First-principles data

ZnAlON in Pmc21 by r2SCAN+rVV10 → E_f -1.73 eV per atom
CoNiPt2 in P4/mmm by DFT (r2SCAN) → theoretical density 15.95 g/cm3, ΔE vs. competing phases 7 meV per atom, E_coh 5.32 eV per atom, density of states at the Fermi level 0.99 per eV per atom